DFT results

Ta2Co in I4/mcm, Sb substituting for Ta, 1 in 16
functional: r²SCAN+SOC
remark: doubtful: it includes the strain energy of another functional's geometry
substitution energy E_sub: 0.7 eV